DFT results

When ScIr4In4 (P-3m1) is calculated with r2SCAN, the atomic volume is 18.2 Å3/atom.
When the silicon dimer terminated by NC– (left) and –F (right) at a strain of +1.5% is calculated with PBE, the E_strain + E_steric is 0.35 eV per dimer and the ionization potential is 7.57 eV.